Calculated properties

When Ca in an interstitial position in cubic yttrium oxide (in the lowest form on its migration path) is calculated with HSE06 hybrid DFT (remark: not checked against measurements), the lowest principal value of the elastic dipole (positive if it expands the crystal) (charge +2, Fermi level at the valence band top) is 9.3 eV, the middle principal value of the elastic dipole (positive if it expands the crystal) (charge +2, Fermi level at the valence band top) is 9.3 eV and the highest principal value of the elastic dipole (positive if it expands the crystal) (charge +2, Fermi level at the valence band top) is 11.4 eV.

When Li in an interstitial position in wurtzite beryllium oxide (in the lowest form on its migration path) is calculated with DFT (PBEsol) (remark: not checked against measurements), the lowest principal value of the elastic dipole (positive if it expands the crystal) (charge +1, Fermi level at the valence band top) is 5.7 eV, the middle principal value of the elastic dipole (positive if it expands the crystal) (charge +1, Fermi level at the valence band top) is 5.7 eV and the highest principal value of the elastic dipole (positive if it expands the crystal) (charge +1, Fermi level at the valence band top) is 9.9 eV.

When Si-site Sn neighboring Si-site Zr in alpha-quartz silica (in its lowest form at each charge) is calculated with r2SCAN meta-GGA (remark: the supercell may bias an open shell's anisotropy; not checked against measurements), the lowest principal value of the elastic dipole (positive if it expands the crystal) (charge +1, Fermi level at the valence band top) is -3.9 eV, the middle principal value of the elastic dipole (positive if it expands the crystal) (charge +1, Fermi level at the valence band top) is 2.0 eV and the highest principal value of the elastic dipole (positive if it expands the crystal) (charge +1, Fermi level at the valence band top) is 12.1 eV.

When a substitutional P dopant in Pt (platinum) [Fm-3m] is calculated with RPBE (remark: the same calculation in PBEsol missed its lab check), the lowest principal value of the elastic dipole (positive if it expands the crystal) is 0.5 eV, the middle principal value of the elastic dipole (positive if it expands the crystal) is 0.5 eV and the highest principal value of the elastic dipole (positive if it expands the crystal) is 3.2 eV.

When a substitutional N dopant neighboring a substitutional Sn dopant in cubic diamond (carbon) (in its lowest form at each charge) is calculated with DD-r2SCAN, the lowest principal value of the elastic dipole (positive if it expands the crystal) (charge +1, Fermi level at the valence band top) is 44.5 eV, the middle principal value of the elastic dipole (positive if it expands the crystal) (charge +1, Fermi level at the valence band top) is 49.0 eV and the highest principal value of the elastic dipole (positive if it expands the crystal) (charge +1, Fermi level at the valence band top) is 49.0 eV.

When Mg on Si's site next to Ti on Si's site in β-Si3N4 [P63/m] (in its lowest form at each charge) is calculated with r2SCAN meta-GGA (remark: not checked against measurements), the lowest principal value of the elastic dipole (positive if it expands the crystal) (charge -2, Fermi level at the valence band top) is 20.9 eV, the middle principal value of the elastic dipole (positive if it expands the crystal) (charge -2, Fermi level at the valence band top) is 25.0 eV and the highest principal value of the elastic dipole (positive if it expands the crystal) (charge -2, Fermi level at the valence band top) is 36.3 eV.

When Al-site Ca neighboring a N vacancy in w-aluminum nitride (in its lowest form at each charge) is calculated with DD-r2SCAN (remark: not checked against measurements), the lowest principal value of the elastic dipole (positive if it expands the crystal) (charge +1, Fermi level at the valence band top) is 13.0 eV, the middle principal value of the elastic dipole (positive if it expands the crystal) (charge +1, Fermi level at the valence band top) is 15.3 eV and the highest principal value of the elastic dipole (positive if it expands the crystal) (charge +1, Fermi level at the valence band top) is 17.2 eV.

When B on C's site next to Si on C's site in 4H-SiC [P63mc] (in its lowest form at each charge) is calculated with DD-r2SCAN (remark: not checked against measurements), the lowest principal value of the elastic dipole (positive if it expands the crystal) (charge 0) is 17.6 eV, the middle principal value of the elastic dipole (positive if it expands the crystal) (charge 0) is 33.3 eV and the highest principal value of the elastic dipole (positive if it expands the crystal) (charge 0) is 33.9 eV.

When Zr-site Ga neighboring O-site N in baddeleyite (zirconia) (in its lowest form at each charge) is calculated with HSE06 hybrid DFT (remark: not checked against measurements), the lowest principal value of the elastic dipole (positive if it expands the crystal) (charge +2, Fermi level at the valence band top) is -1.8 eV, the middle principal value of the elastic dipole (positive if it expands the crystal) (charge +2, Fermi level at the valence band top) is 4.3 eV and the highest principal value of the elastic dipole (positive if it expands the crystal) (charge +2, Fermi level at the valence band top) is 7.1 eV.

When Ge-site Al neighboring O-site F in rutile germanium dioxide [P4_2/mnm] (in its lowest form at each charge) is calculated with DD-r2SCAN (remark: not checked against measurements), the lowest principal value of the elastic dipole (positive if it expands the crystal) (charge 0) is -2.8 eV, the middle principal value of the elastic dipole (positive if it expands the crystal) (charge 0) is -0.3 eV and the highest principal value of the elastic dipole (positive if it expands the crystal) (charge 0) is 6.0 eV.

We ran r2SCAN meta-GGA on Ga-site Sn neighboring Ga-site Zn in zinc blende gallium arsenide [F-43m] (in its lowest form at each charge) and found that its lowest principal value of the elastic dipole (positive if it expands the crystal) (charge 0) is 4.5 eV, its middle principal value of the elastic dipole (positive if it expands the crystal) (charge 0) is 4.6 eV and its highest principal value of the elastic dipole (positive if it expands the crystal) (charge 0) is 4.8 eV.

When O-site C neighboring Hf-site Sr in HfZrO4 (HZO) [Pc] (an ordered alloy, in its lowest form at each charge) is calculated with HSE06 hybrid DFT (remark: the supercell may bias an open shell's anisotropy; not checked against measurements), the lowest principal value of the elastic dipole (positive if it expands the crystal) (charge -1, Fermi level at the valence band top) is 15.9 eV, the middle principal value of the elastic dipole (positive if it expands the crystal) (charge -1, Fermi level at the valence band top) is 23.2 eV and the highest principal value of the elastic dipole (positive if it expands the crystal) (charge -1, Fermi level at the valence band top) is 29.1 eV.

We ran DD-r2SCAN on Os on Al's site in alpha-Al2O3 [R-3c] (in its lowest form at each charge) (remark: the supercell may bias an open shell's anisotropy; not checked against measurements) and found that its lowest principal value of the elastic dipole (positive if it expands the crystal) (charge +1, Fermi level at the valence band top) is 8.4 eV, its middle principal value of the elastic dipole (positive if it expands the crystal) (charge +1, Fermi level at the valence band top) is 11.1 eV and its highest principal value of the elastic dipole (positive if it expands the crystal) (charge +1, Fermi level at the valence band top) is 17.5 eV.

When Pd in an interstitial position in c-boron nitride (in the lowest form on its migration path) is calculated with r2SCAN meta-GGA (remark: not checked against measurements), the lowest principal value of the elastic dipole (positive if it expands the crystal) (charge 0) is 41.7 eV, the middle principal value of the elastic dipole (positive if it expands the crystal) (charge 0) is 45.2 eV and the highest principal value of the elastic dipole (positive if it expands the crystal) (charge 0) is 79.6 eV.

When interstitial Br in zinc-blende AlAs [F-43m] (in the lowest form on its migration path) is calculated with r2SCAN meta-GGA (remark: not checked against measurements), the lowest principal value of the elastic dipole (positive if it expands the crystal) (charge +1, Fermi level at the valence band top) is 6.2 eV, the middle principal value of the elastic dipole (positive if it expands the crystal) (charge +1, Fermi level at the valence band top) is 7.9 eV and the highest principal value of the elastic dipole (positive if it expands the crystal) (charge +1, Fermi level at the valence band top) is 24.1 eV.

When a substitutional Si dopant neighboring F in an interstitial position in diamond-cubic germanium [Fd-3m] (in its lowest form at each charge) is calculated with DD-r2SCAN, the lowest principal value of the elastic dipole (positive if it expands the crystal) (charge +1, Fermi level at the valence band top) is 3.0 eV, the middle principal value of the elastic dipole (positive if it expands the crystal) (charge +1, Fermi level at the valence band top) is 3.0 eV and the highest principal value of the elastic dipole (positive if it expands the crystal) (charge +1, Fermi level at the valence band top) is 15.0 eV.

When a substitutional Zn dopant neighboring Fe in an interstitial position in diamond cubic silicon [Fd-3m] (in its lowest form at each charge) is calculated with DD-r2SCAN, the lowest principal value of the elastic dipole (positive if it expands the crystal) (charge -1, Fermi level at the valence band top) is 2.1 eV, the middle principal value of the elastic dipole (positive if it expands the crystal) (charge -1, Fermi level at the valence band top) is 2.1 eV and the highest principal value of the elastic dipole (positive if it expands the crystal) (charge -1, Fermi level at the valence band top) is 4.2 eV.

When Sn-site Al neighboring Sn-site Al in rutile tin dioxide (in its lowest form at each charge) is calculated with r2SCAN meta-GGA (remark: the supercell may bias an open shell's anisotropy; not checked against measurements), the lowest principal value of the elastic dipole (positive if it expands the crystal) (charge -1, Fermi level at the valence band top) is -27.1 eV, the middle principal value of the elastic dipole (positive if it expands the crystal) (charge -1, Fermi level at the valence band top) is -20.4 eV and the highest principal value of the elastic dipole (positive if it expands the crystal) (charge -1, Fermi level at the valence band top) is -14.6 eV.

We ran DFT (PBEsol) on He in an interstitial position in cubic scandium oxide (in the lowest form on its migration path) (remark: not checked against measurements) and found that its lowest principal value of the elastic dipole (positive if it expands the crystal) (charge 0) is 2.5 eV, its middle principal value of the elastic dipole (positive if it expands the crystal) (charge 0) is 3.1 eV and its highest principal value of the elastic dipole (positive if it expands the crystal) (charge 0) is 3.1 eV.

When Sc on Mg's site next to a vacancy of O in MgO [Fm-3m] (in its lowest form at each charge) is calculated with DD-r2SCAN (remark: not checked against measurements), the lowest principal value of the elastic dipole (positive if it expands the crystal) (charge +1, Fermi level at the valence band top) is 6.9 eV, the middle principal value of the elastic dipole (positive if it expands the crystal) (charge +1, Fermi level at the valence band top) is 6.9 eV and the highest principal value of the elastic dipole (positive if it expands the crystal) (charge +1, Fermi level at the valence band top) is 7.4 eV.

When N in an interstitial position in HfSiO4 (hafnium silicate) [I4_1/amd] (in the lowest form on its migration path) is calculated with HSE06 hybrid DFT (remark: not checked against measurements), the lowest principal value of the elastic dipole (positive if it expands the crystal) (charge +3, Fermi level at the valence band top) is 2.1 eV, the middle principal value of the elastic dipole (positive if it expands the crystal) (charge +3, Fermi level at the valence band top) is 14.7 eV and the highest principal value of the elastic dipole (positive if it expands the crystal) (charge +3, Fermi level at the valence band top) is 20.8 eV.

When O-site Cl neighboring Ga-site Fe in monoclinic gallium oxide (in its lowest form at each charge) is calculated with r2SCAN meta-GGA (remark: the supercell may bias an open shell's anisotropy; not checked against measurements), the lowest principal value of the elastic dipole (positive if it expands the crystal) (charge 0) is 13.2 eV, the middle principal value of the elastic dipole (positive if it expands the crystal) (charge 0) is 15.7 eV and the highest principal value of the elastic dipole (positive if it expands the crystal) (charge 0) is 18.1 eV.

When Hf-site Mg neighboring O-site S in m-hafnium oxide (in its lowest form at each charge) is calculated with r2SCAN meta-GGA (remark: not checked against measurements), the lowest principal value of the elastic dipole (positive if it expands the crystal) (charge 0) is 2.1 eV, the middle principal value of the elastic dipole (positive if it expands the crystal) (charge 0) is 8.3 eV and the highest principal value of the elastic dipole (positive if it expands the crystal) (charge 0) is 19.9 eV.

We ran r2SCAN meta-GGA on N-site C neighboring Si-site P in sinoite (disilicon dinitride oxide) (in its lowest form at each charge) (remark: not checked against measurements) and found that its lowest principal value of the elastic dipole (positive if it expands the crystal) (charge 0) is -4.0 eV, its middle principal value of the elastic dipole (positive if it expands the crystal) (charge 0) is -0.1 eV and its highest principal value of the elastic dipole (positive if it expands the crystal) (charge 0) is 1.7 eV.